Calculated properties

hydroxylated alpha-Al2O3 (0001) surface with 15.3 bridging OH groups per square nanometre, reaction O-H* + TaCl5 → O-TaCl4* + HCl (first ligand exchange), slab model with a 1.37 nm² lateral cell | ωB97M-V//r²SCAN+rVV10 (remark: r2SCAN+rVV10 missed its lab check on barriers; a lower path may exist; the path ends above the lowest product, and the step's own rise may be far lower) | energetic span δE, max(E_j − E_i) with state j after state i, desorption included: 0.92 eV
ZnF2(110), ligand transfer F* + AlCl(CH3)2 → CH3* + AlFCl(CH3), which hands CH3 to a top Zn atom (originally bonded to 5 F), periodic surface cell, 1.65 nm² in area | RPBE//r²SCAN+rVV10 (remark: r2SCAN+rVV10 missed its lab check on barriers; a higher saddle may lie on the way; a more strongly bound state lies off this path) | highest overall barrier between any state and a later state, with the desorption step counted: 0.66 eV
out-diffusion of oxygen at the stepped (211) surface of rhodium, O_sub → O_ads between lowest-energy sites, starting depth ≤ 2.15 Å, weakest-bound of 4 adatoms per cell (5.6 nm⁻²), the rest coadsorbed | r²SCAN+rVV10 on rescaled rev-vdW-DF2 geometries (remark: not checked against measurements; the slab may have a lower magnetic state) | overall activation energy (no ZPE): 0.48 eV
fluorinated (10-10)-oriented wurtzite ZnO, fluorine areal density 11.9×10¹⁴ cm⁻², ligand transfer F* + SiI(CH3)3 → I* + SiF(CH3)3, which hands I to a top Zn atom (originally bonded to 4 F and 1 O), periodic surface cell, 1.34 nm² in area | rev-vdW-DF2//r²SCAN+rVV10 (remark: r2SCAN+rVV10 missed its lab check on barriers; a higher saddle may lie on the way; a more strongly bound state lies off this path; the surface is metastable, as it has a lower form) | highest overall barrier between any state and a later state, with the desorption step counted: 0.41 eV
non-crystalline AlF3, ligand transfer F* + Al(CH3)3 → CH3* + AlF(CH3)2, which hands CH3 to a top Al atom (originally bonded to 5 F), periodic surface cell, 1.39 nm² in area | r²SCAN+rVV10 (remark: this method missed its lab check on barriers; a higher saddle may lie on the way; a more strongly bound state lies off this path; one site of one small amorphous model) | highest overall barrier between any state and a later state, with the desorption step counted: 1.30 eV
inward hopping of N at the Si termination of TaSi2(10-12), θ_N = 4.9 nm⁻² (5 atoms/cell), least-bound adatom, IS: lowest on-surface minimum, FS: lowest subsurface minimum at depth ≤ 2.15 Å, rest of the adlayer still adsorbed | RPBE on rescaled rev-vdW-DF2 geometries (remark: not checked against measurements) | overall activation energy (no ZPE): 0.99 eV
outward diffusion of H at the Al-terminated θ-CuAl2(001) surface, 1.4 H atoms/nm², from its most stable site up to 2.15 Å deep to that on the surface | rev-vdW-DF2 (remark: not checked against measurements) | overall activation energy (no ZPE): 0.37 eV | change in the energy barrier on including zero-point energy: -0.04 eV
bare TiN(100), etch step *NH2 + *NH → *N + NH3(g) (NH3 forming from NH2 and a neighbouring NH; once the site has reacted with 3 HF), 1.16 nm² cell | rev-vdW-DF2//r²SCAN+rVV10 (remark: not checked against measurements; a better way to the gas may need less; a higher saddle may lie on the way; the initial surface may have a lower form; the reference surface relaxed to a lower form; the saddle covers only a later part of the step) | highest overall barrier between any state and a later state, with the desorption step counted: 1.49 eV
Ru(10-10) with a terrace F density of 1.1 per nm², etch step *RuF3 + *F → RuF4(g) (the Ru is an adatom, and takes F from the terrace), periodic surface cell, 0.92 nm² in area | r²SCAN+rVV10 (remark: not checked against measurements; a higher saddle may lie on the way; r2SCAN+rVV10's magnetism here may be an artefact; the open-shell product is less sure) | highest overall barrier between any state and a later state, with the desorption step counted: 5.42 eV
N diffusing outward at the Mo(100) surface, initial state: most stable site 2.15–4.3 Å deep, final state: most stable subsurface site down to 2.15 Å, moving atom: the most weakly adsorbed of 4 N per cell (5.0 nm⁻²), others remain adsorbed | RPBE on rescaled rev-vdW-DF2 geometries (remark: not checked against measurements) | overall activation energy (no ZPE): 1.95 eV
C in-diffusion at the Si-terminated (011) surface of MnP-type RhSi, cell convention b < a < c, C, 1.3 nm⁻², most stable site with depth d ≤ 2.15 Å → most stable site with 2.15 Å ≤ d ≤ 4.3 Å | r²SCAN+rVV10 on rescaled rev-vdW-DF2 geometries (remark: not checked against measurements) | overall activation energy (no ZPE): 1.31 eV
PbF2(111) in the β phase, ligand transfer F* + HCl → Cl* + HF, which hands Cl to a top Pb atom (originally bonded to 7 F), periodic surface cell, 1.35 nm² in area | r²SCAN+rVV10 (remark: this method missed its lab check on barriers; a higher saddle may lie on the way; no saddle was found; other bonds change too) | highest overall barrier between any state and a later state, with the desorption step counted: 0.72 eV